| Compound | Space group | Theory | Result |
|---|---|---|---|
| Sr4AsI5 | C2/m | DFT (r2SCAN) | electron effective mass m* 0.60 m0 |
| Hf5Ge3 (101) | I4/mcm, No. 140 | DFT (r2SCAN) | surface energy per unit area 1.75 J m⁻² |